## monoclinic HfO2 in P21/c, Sn on Hf's site, charge +1, spin 1/2, about C1 symmetry, nucleus: O with 1 Sn at 2.16 Å and 2 Hf at 2.17 to 2.24 Å, with the most spin
DD-PBE0 on HSE06 geometries results
isotropic ¹⁷O hyperfine constant A_iso: -43.8 MHz
A_dip(¹⁷O) (A∥ = A_iso + 2A_dip): -115 MHz
electric quadrupole interaction constant eQV_zz/h of O-17: -12.5 MHz
Voronoi spin population of the atom: 0.768 electrons

## alpha-quartz SiO2 in P3221, interstitial Ag, charge +2, spin 1/2, about C2 symmetry, nucleus: O with 2 Si at 1.57 to 1.63 Å, 4.16 Å from the atom with the most spin, mean of 2 alike
r2SCAN on HSE06 geometries results
remark: in a test radical the isotropic part was over 25% off the all-electron value
isotropic ¹⁷O hyperfine constant A_iso: -1.78 MHz
A_dip(¹⁷O) (A∥ = A_iso + 2A_dip): -2.68 MHz